## amorphous Ga-Zn-O with Ga:Zn = 5:1, Ga atom (with a share of the trapped electrons; neighbours O at 1.90, 1.94 and 1.95 Å; H at 2.07 Å; nearest metal Ga at 2.57 Å; 1.61 Å from the defect) at an O vacancy holding one H (charge -1; as H on metal; the missing O was bonded to 3 Ga; nearest metals Ga at 1.6 Å, Ga at 1.7 Å, Ga at 2.2 Å, Ga at 3.2 Å and Ga at 3.3 Å)
LAK ΔSCF on r²SCAN geometries results
remark: not checked against measurements; a learned potential made the glass; metals trap two of the electrons; without the cell's charged background, about 0.2 eV higher per unit of positive charge
EB(Ga 2p) − ⟨EB(Ga 2p, defect-free film)⟩: -0.28 eV

## amorphous In-Ga-O with In:Ga = 1:1, Ga atom (neighbours O at 1.84, 1.85 and 1.87 Å; H at 1.65 Å; nearest metal Ga at 2.98 Å; 1.65 Å from the defect) at an O vacancy holding two H (charge 0; as two H on metals; the missing O was bonded to 3 Ga; nearest metals Ga at 1.6 Å, Ga at 2.1 Å, Ga at 2.4 Å, In at 3.3 Å and Ga at 3.4 Å)
LAK ΔSCF on r²SCAN geometries results
remark: not checked against measurements; a learned potential made the glass; includes a lasting rearrangement of the glass
EB(Ga 2p) − ⟨EB(Ga 2p, defect-free film)⟩: 0.23 eV

## amorphous In-Ga-O with In:Ga = 1:2, Ga atom (neighbours O at 1.79, 1.83 and 1.88 Å; H at 1.65 Å; nearest metal Ga at 2.96 Å; 1.65 Å from the defect) at an O vacancy holding two H (charge +2; as one H on metal and a hydroxyl; the missing O was bonded to 2 Ga; nearest metals Ga at 1.8 Å, Ga at 2.0 Å, Ga at 2.7 Å, In at 3.3 Å and In at 3.5 Å)
r²SCAN ΔSCF results
remark: not checked against measurements; a learned potential made the glass; without the cell's charged background, about 0.2 eV higher per unit of positive charge
EB(Ga 2p) − ⟨EB(Ga 2p, defect-free film)⟩: 0.53 eV

## a-InGaZnO (In:Ga:Zn = 3:1:1), Ga atom (with a share of the trapped electrons; neighbours O at 1.83, 1.86 and 1.86 Å; nearest metal In at 2.76 Å; 1.73 Å from the defect) at an O vacancy (charge 0; the missing O was bonded to 2 In and 1 Ga; nearest metals In at 1.6 Å, Ga at 1.7 Å, In at 2.2 Å, In at 3.1 Å and Zn at 3.5 Å)
HSE06 ΔSCF on r²SCAN geometries results
remark: not checked against measurements; a learned potential made the glass
EB(Ga 2p) − ⟨EB(Ga 2p, defect-free film)⟩: -0.38 eV

## amorphous Ga-Zn oxide (Ga:Zn = 2:1), Ga atom (with a share of the trapped electrons; neighbours O at 1.91, 1.93 and 1.94 Å; nearest metal Zn at 2.37 Å; 4.08 Å from the defect) at an O vacancy holding one H (charge -1; as H on metal; the missing O was bonded to 2 Ga and 2 Zn; nearest metals Ga at 1.6 Å, Ga at 2.1 Å, Zn at 2.4 Å, Zn at 3.3 Å and Zn at 3.4 Å)
HSE06 ΔSCF on r²SCAN geometries results
remark: not checked against measurements; a learned potential made the glass; metals trap two of the electrons; includes a lasting rearrangement of the glass; without the cell's charged background, about 0.2 eV higher per unit of positive charge
EB(Ga 2p) − ⟨EB(Ga 2p, defect-free film)⟩: -1.10 eV

## GaN, S-Zn pair (S_N–Zn_Ga), charge 0, atom: Ga with 3 N at 1.92 Å and 1 S at 2.23 Å, 2.2 Å from the defect
r²SCAN ΔSCF results
remark: such values missed their lab check, which had only other elements
Ga 2p core-electron binding energy shift (ΔCEBE) relative to the pristine lattice: 0.32 eV
Ga 2p BE shift due to initial-state effects, relative to the perfect lattice: 0.45 eV
final-state contribution to the Ga 2p core-level shift relative to the perfect crystal: -0.13 eV

## a-InGaZnO (In:Ga:Zn = 4:2:3), Ga atom (neighbours O at 1.84, 1.86 and 1.89 Å; H at 1.52 Å; nearest metal In at 3.05 Å; 1.52 Å from the defect) at an O vacancy with one H 2.2 Å away (charge -1; as H on metal; the missing O was bonded to 2 In and 2 Ga; the metals nearest to the vacant site are In at 1.5 Å, Zn at 1.7 Å, In at 2.3 Å, Ga at 2.8 Å and Ga at 3.7 Å)
LAK ΔSCF on r²SCAN geometries results
remark: not checked against measurements; a learned potential made the glass; metals trap two of the electrons, and in HSE06 such forms are almost never as stable as charge +1; without the cell's charged background, about 0.2 eV higher per unit of positive charge
EB(Ga 2p) − ⟨EB(Ga 2p, defect-free film)⟩: -0.07 eV

## a-InGaZnO (In:Ga:Zn = 2:3:1), Ga atom (neighbours O at 1.90, 1.91, 1.92, 1.98, 2.18 and 2.28 Å; nearest metal In at 2.93 Å; 2.86 Å from the defect) at interstitial H (charge +1; as a hydroxyl; nearest metals Ga at 2.4 Å, Ga at 2.5 Å, In at 2.7 Å, Ga at 2.9 Å and Ga at 3.0 Å)
r²SCAN ΔSCF results
remark: not checked against measurements; a learned potential made the glass; without the cell's charged background, about 0.2 eV higher per unit of positive charge
EB(Ga 2p) − ⟨EB(Ga 2p, defect-free film)⟩: 0.27 eV

## amorphous Al2O3/amorphous InGaZnO4 heterostructure, Ga atom (bonded to 5 O at 1.85 to 2.03 Å; 3.6 Å from the defect's centre; 2.3 Å into the amorphous InGaZnO4 from the interface) at Sn on Ga's site with added H (charge +2; 1.1 Å into the amorphous InGaZnO4 from the interface) in a stack
r²SCAN ΔSCF on HSE06 geometries results
remark: atoms' shifts narrowly missed their lab check; one small model of the interface; includes a wider rearrangement of the stack
Ga 2p binding energy shift relative to the average inside the defect-free amorphous InGaZnO4: 0.27 eV

## amorphous Al2O3/amorphous In3GaZn2O8 heterostructure, Ga atom (bonded to 4 O at 1.85 to 1.92 Å; 2.8 Å from the defect's centre; 1.2 Å into the amorphous In3GaZn2O8 from the interface) at an O vacancy with added H (charge +1; 0.8 Å into the amorphous In3GaZn2O8 from the interface) in a stack
PBEsol ΔSCF on HSE06 geometries results
remark: atoms' shifts narrowly missed their lab check; one small model of the interface
Ga 2p binding energy shift relative to the average inside the defect-free amorphous In3GaZn2O8: 0.73 eV
Ga 2p core-level shift in the initial-state approximation, relative to the average for atoms inside the amorphous In3GaZn2O8 in the absence of the defect: 0.74 eV
Ga 2p final-state shift, referenced to the mean peak position in the interior of the pristine amorphous In3GaZn2O8: -0.01 eV

## a-InGaZnO (In:Ga:Zn = 1:4:1), Ga atom (neighbours O at 1.82, 1.86, 1.87 and 1.91 Å; nearest metal In at 3.16 Å; 2.28 Å from the defect) at an O vacancy (charge +2; the missing O was bonded to 2 Ga and 1 Zn; nearest metals Zn at 2.0 Å, Ga at 2.3 Å, Ga at 2.6 Å, In at 3.0 Å and Ga at 3.7 Å)
HSE06 ΔSCF on r²SCAN geometries results
remark: not checked against measurements; a learned potential made the glass; includes a lasting rearrangement of the glass; without the cell's charged background, about 0.2 eV higher per unit of positive charge
EB(Ga 2p) − ⟨EB(Ga 2p, defect-free film)⟩: -0.33 eV

## amorphous In-Ga-Zn oxide (In:Ga:Zn = 3:2:1), nearest metal to an H on metal at an O vacancy holding two H (charge +2)
LAK ΔSCF on r²SCAN geometries results
remark: not checked against measurements; a learned potential made the glass; without the cell's charged background, about 0.2 eV higher per unit of positive charge
mean shift in Ga 2p core-electron binding energy (ΔCEBE) across 4 sites where the atom is gallium, measured from that element's average in the defect-free film: 0.24 eV
Ga 2p CLS (min. of 4 Ga sites, site BE minus average Ga BE in the defect-free film): 0.06 eV
maximum ΔEB(Ga 2p) over 4 Ga-occupied sites, referenced to the mean for Ga in the defect-free film: 0.32 eV